Computed values

[rev-vdW-DF2 on r2SCAN+rVV10 geometries] a-MgAl2O4, reaction Al-O + H2O → Al-OH + H-O of one molecule with one Al-O bond, attack on the Al of one AlO4 unit, at a 1.75 Å bond selected for a low-lying product, leaving O shared by 2 Al and 1 Mg at 96° and 132° to that bond (remark: the same calculation in r2SCAN+rVV10 missed its lab check on reaction energies; a learned potential made the glass; other bonds change too; the search is unsure in glasses with a metal; the molecule falls apart with no barrier; the attacked bond doesn't fully break; includes a lasting rearrangement of the glass): reaction energy (from the free gas and the empty glass, negative if favourable) = -0.92 eV
[RPBE on r2SCAN geometries] substitutional Ru on the W site in amorphous Ta40W35Si25, mean of the per-site values (remark: not checked against measurements; a learned potential made the glass; only 2 sites gave a value): substitution energy (against bulk Ru and bulk W) = -0.81 eV
[HSE06] 4H-SiC in P6_3mc, Mg-for-Si substitution, 4H polytype, charge 0, spin 1, on the quasi-cubic site of Si, about Cs symmetry, nucleus: Si with 4 C at 1.85 to 1.90 Å, 3.76 Å from the atom with the most spin, mean of 2 alike (remark: the isotropic part lacks core polarization): isotropic ²⁹Si hyperfine coupling a = 13.7 MHz, axial ²⁹Si hyperfine coupling b (A∥ = a + 2b) = -0.96 MHz
[B2GP-PLYP-D3(BJ)//ωB97X-D3(BJ)] gas-phase dissociative electron attachment e⁻ + CF3CHFCHF2 → CHF2CHF⁻ (as loosely held pieces) + CF3, parent molecule: 1,1,1,2,3,3-hexafluoropropane (remark: not checked against measurements): thermochemical threshold energy at 0 K = 2.02 eV